Computed values

At the r2SCAN+D4 level, the (100) facet of Cu2AgMg [I-4m2] (9.6-Å-thick slab) shows a γ_surf of 1.4 J/m^2.

At the TM level, a La atom occupying a Ba lattice site (14-fold site) in Ag2Ba3 [R-3] (substitution level 1/18) shows a D(E) averaged from about 0.4 eV below to about 0.4 eV above E_F of 1.071 states/eV per atom.